Zn2TeS (space group I-42d), temperature: 600, bands: hse06, carriers: holes, doping: 19 | r2SCAN's bands fitted to HSE06's (with spin-orbit coupling) | HSE06+SOC band gap of the bands used: 2.46 eV